First-principles data

amorphous SiO2 with 4.1 OH per nm², reaction O-H* + AlMe3 → O-AlMe2* + CH4 (AlMe3 = trimethylaluminium) at a full inhibitor layer of bis(dimethylamino)dimethylsilane (bound by SiMe2(NMe2)2 + H* → SiC4H12N* + C2H7N; 2.1 per nm²), less one molecule per cell,, 1.45 nm² cell, gas at 10 Pa
functional: transition-state theory on r2SCAN+rVV10
remark: not checked against measurements; one patch of a glass that a learned potential made; the reference layer relaxed to a lower form; the slab has a lower form; with estimated vibrations
Arrhenius activation energy of the reaction from the adsorbed state at 250 °C: 0.77 eV
log10 A (s⁻¹), reaction from the adsorbed state, 250 °C: 13.1
log10 of the rate constant from the adsorbed state in s⁻¹ at 250 °C: 5.7
lg(k_rev/s⁻¹), T = 250 °C: -3.9
activation energy from the local Arrhenius slope for gaseous product desorption at 250 °C: 0.08 eV
log10 of the pre-exponential factor for product desorption in s⁻¹ at 250 °C: 12.9

gaseous SiH2(NMe2), name: (dimethylamido)dihydridosilicon
functional: ωB97M-V//ωB97X-D3(BJ)
Si-centred 3p character of the orbital holding the additional electron in the structurally relaxed anion: 68 %
Si-centred 3s character of the orbital holding the additional electron in the structurally relaxed anion: 19 %
H-centred 1s character of the orbital holding the additional electron in the structurally relaxed anion: 8 %
root-mean-square radius of the excess electron's orbital at the optimized anion geometry: 1.8 angstrom

CH3C(O)OOH + Si(OH)3(CH3) → CH3COOH + Si(OH)3(OCH3) (in water), purely implicit solvation in pure water, undissociated molecules at 1 M
functional: PBE0-D3(BJ)/SMD//B3LYP-D4
remark: checked against only a few measurements
ΔrG(25 °C): -321.0 kJ/mol

the gas-phase ion-pair formation e⁻ + AlCl2(OH2) → AlCl2⁻ + H2O⁺ + e⁻
functional: CCSD(T)//ωB97X-D3(BJ)
remark: not checked against measurements
reaction threshold energy from thermochemistry at 0 K: 11.01 eV

gas-phase ion-pair formation e⁻ + AlH3(NMe3) → AlH2(NMe3)⁺ + H⁻ + e⁻
functional: B2GP-PLYP-D3(BJ)//ωB97X-D3(BJ)
remark: not checked against measurements
reaction threshold energy from thermochemistry at 0 K: 8.33 eV

Ru(CH2CHCHCH2) on Ru(0001) with 11.8 preadsorbed O atoms per nm², supercell area of 1.02 nm²
functional: optB88-vdW//rev-vdW-DF2
remark: the same calculation in rev-vdW-DF2 missed its lab check on clean surfaces
formation energy with Ru(s), CH4(g) and H2(g) as reference states: 4.46 eV
ΔΔE_ads vs. clean surface (positive = weaker binding): 0.63 eV

ZrO2 in the tetragonal P42/nmc phase with 12.5% cerium substitution on the cation sublattice, epitaxially strained to the (111) plane of the polar phase at 0% biaxial strain, in its own lowest-energy orientation, single Zr28Ce4O64 SQS
functional: r2SCAN+rVV10
volume/cation: 34.50 Å3
σin-plane, mean (+ tensile, − compressive): 0.8 GPa

underdense amorphous InGaZnO4 of density 5.24 g/cm³, Ga atom (neighbours O at 1.81, 1.83 and 1.83 Å; H at 1.64 Å; nearest metal Zn at 2.68 Å; 1.64 Å from the defect) at an O vacancy holding one H (charge +1; as H on metal; the missing O was bonded to 2 Ga and 1 Zn; nearest metals Ga at 1.8 Å, Ga at 1.9 Å, Zn at 2.6 Å, Zn at 3.0 Å and Zn at 3.2 Å)
functional: r²SCAN
remark: not checked against measurements; a learned potential made the glass; without the cell's charged background, about 0.2 eV higher per unit of positive charge; with the core hole its sign may differ
Ga 1s binding energy shift in the initial-state approximation, relative to the Ga mean in the pristine film: 0.40 eV
initial-state chemical shift of the Ga 1s XPS binding energy from the same atom's defect-free value: 0.73 eV

a-In–Ga–Zn–O with cation ratio In:Ga:Zn = 5:1:6, O atom (bonded to 4 In; to 3 In without the defect; 2.58 Å from the defect) at an O vacancy holding one H (charge -1; as H on metal; the missing O was bonded to 2 In and 2 Zn; nearest metals Zn at 1.9 Å, In at 2.1 Å, In at 2.1 Å, Zn at 2.5 Å and In at 3.2 Å)
functional: LAK on r2SCAN geometries
remark: such values missed their lab check; a learned potential made the glass; it may ionize in a larger cell; metals trap two of the electrons, and in HSE06 such forms are almost never as stable as charge +1
C_Q (e²qQ/h) of ¹⁷O: 2.80 MHz

a-In-Zn-O (cation ratio In:Zn = 5:1), O atom (neighbours In at 2.03 Å (which has 4 O), In at 2.15 Å (5 O), In at 2.26 Å (6 O); 2.08 Å from the defect) at an O vacancy holding one H (charge 0; as H on metal; the missing O was bonded to 3 In and 1 Zn; nearest metals Zn at 2.1 Å, In at 2.1 Å, In at 2.2 Å, In at 2.4 Å and In at 3.4 Å)
functional: LAK on r2SCAN geometries
remark: not checked against measurements; a learned potential made the glass; it may ionize in a larger cell; this form is never the stable one in HSE06
¹⁷O isotropic hfcc: -43.2 MHz
principal ¹⁷O HFCC (smallest in magnitude): -29.6 MHz
intermediate-magnitude principal component of the oxygen-17 hyperfine interaction: -29.9 MHz
principal ¹⁷O hyperfine coupling constant of largest magnitude: -70.2 MHz

amorphous Si3N4 with 4.3 NH2 and 4.3 NH per 100 Å² of surface, reaction [C2H3O2]* + Ru(EtCp)(dmpd) → dmpd* + [C2H3O2]Ru(EtCp) (Ru(EtCp)(dmpd) = (2,4-dimethylpentadienyl)(ethylcyclopentadienyl)ruthenium) at a full inhibitor layer of acetic acid (bound by AcOH + NH2* → C2H3O2* + NH3; 4.3 per nm²), less one molecule per cell,, surface cell area 1.16 nm²
functional: rev-vdW-DF2//r2SCAN+rVV10
remark: not checked against measurements; from a constrained structure, not a true saddle; its edge-sharing tetrahedra may be unusually reactive; one patch of a glass that a learned potential made; the slab has a lower form
TS energy relative to separated reactants: 4.06 eV
transition-state energy relative to the adsorbed state: 4.97 eV

gaseous GaMe2(CF3), name: dimethyl(trifluoromethyl)gallium
functional: ωB97M-V without VV10//ωB97X-D3(BJ)
permanent dipole moment: 3.36 D

zinc-blende Si0.5Ge0.5, oxygen–boron complex (O_i–B_Ge), chemically ordered alloy, most stable configuration at every charge state
functional: r²SCAN
remark: not checked against measurements
relaxation volume for q = -1, EF at the VBM: -4.7 Å3
defect relaxation volume in charge state -1 at EF = E_CBM: -1.9 Å3
change in formation energy per unit tensile biaxial strain in the (001) plane for charge state -1 with the Fermi level at the valence band maximum: 32 meV/%
strain derivative of the defect formation energy for uniaxial stress along [110] (tensile strain positive), charge state -1, EF at the VBM, minimum over defect orientations: -40 meV/%
maximum strain derivative of the defect formation energy over orientations, uniaxial tension along [110], charge state -1, Fermi level at the VBM: 71 meV/%

the reaction CH3CH2CHC* → CH3CHCHC* + H* on Sc/Si-terminated ScSi(010) (axes c < a < b)
functional: rev-vdW-DF2
remark: this method missed its lab check; the program warned about an electronic state
energy barrier for the surface reaction from the adsorbed initial state: 0.83 eV

TiN(001)/m-ZrO2(010)/TiN(001) stack with 5.5 extra O atoms per nm², interstitial H (2.0 Å into the monoclinic ZrO2(010) from the electrode's outer plane; nearest its centre are H at 0.0 Å, O at 1.0 Å and O at 2.1 Å) in a stack
functional: PBEsol on r2SCAN geometries
remark: atoms' shifts narrowly missed their lab check; one small model of the interface
mean initial-state O 1s core-level shift (CLS) in binding energy due to the defect for 2 atoms at 3.5 Å from its centre: 0.04 eV

Cl on O's site in amorphous In-Ga-Zn oxide (In:Ga:Zn = 2:3:1), at an O site originally bonded to Ga at 1.85 Å, Ga at 2.02 Å, In at 2.09 Å, Fermi level at the conduction band minimum, against ½Cl2 and ½O2
functional: r²SCAN
remark: a learned potential made the glass; not checked against measurements; one site in one model
charged-state formation energy (q = +1): 1.13 eV